rhombohedral HfW2N3 (R32) was studied in PET-MAD-S 1.6 (machine-learned potential), where its bulk modulus equals 304 GPa.